Simulation summary

Compound, Space group, Functional, Result
Rb2PbCoO4, I-4, r2SCAN+U, Co magnetic moment 2.48 μ_B; O magnetic moment 0.05 μ_B
C24H16Cd2N18, P-1, r2SCAN+rVV10, calculated Eg 1.89 eV
TlPd2F8, C2/c, r2SCAN meta-GGA, occupation n_6s per Tl atom 0.7; mean energy of the filled thallium 6s states measured from the Fermi level -6.93 eV; occupation n_6p per Tl atom 0.5; mean energy of the filled thallium 6p states measured from the Fermi level -5.09 eV; occupation n_4d per Pd atom 8.1; mean energy of the filled palladium 4d states measured from the Fermi level -3.21 eV
MgZnAl4, Cmc2_1, r2SCAN meta-GGA, real part of the dielectric constant at a wavelength of 633 nm -40; ε″(633 nm) 30